DFT results

an extra Ag atom in amorphous SiO2 with one OH group to six Si (charge 0, mean over cells) was studied in r2SCAN (remark: the glass is a bond-switching model), where its Bader charge on the silver (Ag) atom before migration equals 0.12 e, its net spin moment at the initial site of the migration path equals 1 μ_B, its nearest-neighbour distance of Ag in the initial state of migration equals 3.05 Å and its strain energy of the amorphous host at the initial state of the hop equals 0.00 eV.